Computed values

According to HISS, N on O's site next to a vacancy of O in monoclinic HfO2 (space group P21/c) (on the O site with 4 Hf neighbours at a mean 2.20 Å and the O site with 4 Hf neighbours at a mean 2.20 Å, net spin 1 μB at charge 0 and 0 μB at charge -1, in a metastable form at charge 0) has a configuration-coordinate difference ΔQ between the q = 0 and q = -1 equilibrium geometries of 2.83 amu^½ Å and a maximum displacement of any atom between the q = 0 and q = -1 geometries of 0.10 Å.

According to DD-r2SCAN, a defect pair of a carbon self-interstitial and a phosphorus dopant on a carbon site in 4H-carborundum (at the h site of C, total magnetic moment 0 μ_B for q = +1 and 1 μ_B for q = 0) (remark: may be a broken-symmetry spin state; it has rearranged away from the named sites) has a configuration-coordinate difference ΔQ between the q = +1 and q = 0 equilibrium geometries of 4.52 amu^½ Å and a maximum displacement of any atom between the q = +1 and q = 0 geometries of 0.54 Å.

At the DFT-r2SCAN level, a nitrogen dopant on an oxygen site in tetragonal hafnium(IV) silicate (HfSiO₄) (space group I4₁/amd) (net magnetization 1 μB (q = 0), 0 μB (q = -1)) shows a configuration-coordinate difference ΔQ between the q = 0 and q = -1 equilibrium geometries of 2.54 amu^½ Å and a maximum displacement of any atom between the q = 0 and q = -1 geometries of 0.13 Å.

At the DFT-HSE06 level, a mercury dopant on an indium site in bixbyite diindium trioxide (In site with O coordination number 6 and average bond distance 2.19 Å, supercell moment 1 μB for charge 0, 0 μB for charge -1) shows a configuration-coordinate difference ΔQ between the q = 0 and q = -1 equilibrium geometries of 2.06 amu^½ Å and a maximum displacement of any atom between the q = 0 and q = -1 geometries of 0.18 Å.